Simulation summary

ωB97X-D3(BJ) gives the gas-phase protolysis Pt(acac)2 + HN(CH3)2 → Pt(N(CH3)2)(acac) + Hacac (Hacac: acetylacetone (enol), acac: acetylacetonate) (remark: a species has a lower, rearranged form) an entropy change of the reaction at 298 K and 1 bar of 36.3 J/(mol K) and a zero-point energy correction to the reaction enthalpy of -4.3 kJ mol⁻¹.